| Crystal | Space group | Theory | Short-range HFX fraction αSR (tuned) [%] | Spread of the Wannier function used for tuning [Å²] |
|---|---|---|---|---|
| ZnHfN₂ | P3m1, no. 156 | an optimally tuned hybrid (PBE-based) | 19.2 | 1.79 |
| diyttrium trisulfate (Y₂(SO₄)₃) | R3̄c, no. 167 | an optimally tuned hybrid (PBE-based) | 41.6 | 2.95 |
| wurtsalt ZnZrN₂ | P3m1, no. 156 | an optimally tuned hybrid (PBE-based) | 16.6 | 1.80 |
| ordered Mg₀.₂₅Zn₀.₇₅Te | I4̄2m, no. 121 | an optimally tuned hybrid (PBE-based) | 35.9 | 3.40 |
| Na2PdSe2 | Cmc21 | an optimally tuned hybrid (PBE-based) | 30.6 | 2.38 |
| Ruddlesden-Popper Ba₂ZrO₄ | - | an optimally tuned hybrid (PBE-based) | 23.4 | 1.64 |
| rock salt lithium bromide | Fm3̄m, no. 225 | an optimally tuned hybrid (PBE-based) | 48.0 | 1.74 |
| Tl4V2O7 | P-3m1 | an optimally tuned hybrid (PBE-based) | 49.6 | 2.71 |
| BeGeN2 | C222 | an optimally tuned hybrid (PBE-based) | 25.7 | 1.27 |
| TlGaSe2 | I4/mcm | an optimally tuned hybrid (PBE-based) | 27.1 | 3.36 |
| Cu₂ZnIn₂S₅ | Cm, no. 8 | an optimally tuned hybrid (PBE-based) | 27.2 | 0.61 |
| Cd2Si2AsP3 | C2 | an optimally tuned hybrid (PBE-based) | 22.5 | 3.23 |
| alpha-germanium(II) sulfide | - | an optimally tuned hybrid (PBE-based) | 21.4 | 2.50 |
| zircon (ZrSiO₄) | - | an optimally tuned hybrid (PBE-based) | 30.7 | 0.99 |
| ZnAl₂GeN₄ | I4̄2m, no. 121 | an optimally tuned hybrid (PBE-based) | 24.1 | 1.57 |
| CuZn₂InSe₄ | I4̄2m, no. 121 | an optimally tuned hybrid (PBE-based) | 32.3 | 2.84 |